When the etch step (*O)3SiF + HF(g) + HF(g) → (*O)2SiF2 + *OH + HF(g) (HF breaking the Si-O back bond, with a second HF as the proton's relay) on α-quartz SiO2(10-10) with 7.6 vicinal silanols per nm² (1.31 nm² cell) is calculated with HSE06-D3(BJ)//r²SCAN+rVV10 (remark: the reference surface relaxed to a lower form), the calculated initial thin-slab band gap including surface states is 7.34 eV, the highest occupied level of the slab relative to the vacuum level before reaction is -9.11 eV, the position of the slab's lowest empty level prior to reaction, with the vacuum level set to zero is -1.77 eV, the calculated E_g of the thin slab at the TS, surface states included is 7.36 eV, the calculated band gap E_g of the thin slab after reaction (surface states included, any gas-phase product removed) is 7.46 eV and the highest occupied eigenvalue of the reacted slab, referenced to the vacuum level, with no gas-phase products present is -9.42 eV.
We ran HSE06-D3(BJ)//r²SCAN+rVV10 on the reaction Sb(CH3)3(g) → Sb(CH3)2* + CH3* (dissociative adsorption; Sb(CH3)2 goes to the P atom and CH3 to the Ga atom) at two bonded surface atoms (bare Ga and bare P) on adsorbate-free GaP(110) (in-plane supercell area of 1.25 nm²) (remark: its k-points omit Γ, so the gap may be too wide) and found that its calculated band gap of the thin slab before the reaction step (surface states included) is 2.34 eV, its highest occupied level of the slab relative to the vacuum level before the reaction is -6.03 eV, its slab ε_LUMO referenced to the vacuum level (before reaction) is -3.69 eV, its calculated thin-slab E_g at the TS including surface states is 1.83 eV and its calculated HOMO–LUMO gap of the thin slab with adsorbed reaction products (including surface states) is 2.35 eV.
We ran HSE06-D3(BJ)//r²SCAN+rVV10 on the etch step (*Si)2(*SiH)Si• + SF4(g) → (*Si)2(*SiH)SiF + SF3(g) (the dangling bond taking F from SF4) on H-terminated Si(100)-(2×1) (one H per dimer atom) (simulation cell of 1.18 nm²) (remark: its k-points omit Γ, so the gap may be too wide) and found that its calculated initial thin-slab band gap including surface states is 1.47 eV, its highest occupied level of the slab relative to the vacuum level before reaction is -5.29 eV, its position of the slab's lowest empty level prior to reaction, with the vacuum level set to zero is -3.82 eV and its calculated E_g of the thin slab at the TS, surface states included is 1.28 eV.
We ran r²SCAN+rVV10 on the etch step SF4(g) → F (on 3 La) + SF3 (on 2 La and 1 O), with the surface's La-O formed (SF4 breaking its S-F bond) on bare hexagonal La2O3(0001) (1.20 nm² cell) and found that its calculated initial thin-slab band gap including surface states is 4.46 eV and its calculated HOMO–LUMO gap of the thin slab with the reaction products adsorbed, including surface states is 3.39 eV.